Calculated properties

formula, symmetry, method, result
tetragonal K2TlAlO4, I-4, r²SCAN, EFG V_zz (Tl) 16.9 ×10²¹ V/m²; thallium electric field gradient (EFG) asymmetry parameter 0.00; EFG V_zz (Al) 1.42 ×10²¹ V/m²; aluminum electric field gradient (EFG) asymmetry parameter 0.00; Al quadrupolar coupling magnitude 5.05 MHz; highest nuclear quadrupole resonance frequency of aluminum 1.51 MHz
tetragonal Sc2GaAl2, P4/mbm, r²SCAN, EFG V_zz (Sc) -3.56 ×10²¹ V/m²; scandium electric field gradient (EFG) asymmetry parameter 0.37; Sc quadrupolar coupling magnitude 18.9 MHz; highest nuclear quadrupole resonance frequency of scandium 4.00 MHz; EFG V_zz (Ga) 0.51 ×10²¹ V/m²; gallium electric field gradient (EFG) asymmetry parameter 0.00